Computed values

formula & case & theory & remark & log10 of the net rate per site in s⁻¹ at 150 °C, for this reaction in the absence of competing ones & log10 of the net rate per site in s⁻¹ at 250 °C, for this reaction in the absence of competing ones & log10 of the net rate per site in s⁻¹ at 350 °C, for this reaction in the absence of competing ones \\
\hline
amorphous SiO2 with 4.1 OH per nm² & reaction O-H* + Ru(EtCp)2 → O-Ru(EtCp)* + EtCpH (Ru(EtCp)2 = bis(ethylcyclopentadienyl)ruthenium) at a full inhibitor layer of tris(dimethylamino)(methyl)silane (bound by SiMe(NMe2)3 + H* → SiC5H15N2* + C2H7N; 1.4 per nm²), 1.45 nm² cell, gas at 10 Pa & transition-state theory on r2SCAN+rVV10 & not checked against measurements; one patch of a glass that a learned potential made; the product can fall back, so it assumes a further step that takes 1 s; the slab has a lower form; with estimated vibrations & -24.3 & -20.3 & -16.9 \\